Calculated properties

PBEsol run on double perovskite TiLa₂MgO₆, at 12 GPa finished: hole effective mass (harmonic mean over directions) = 1.102 m_0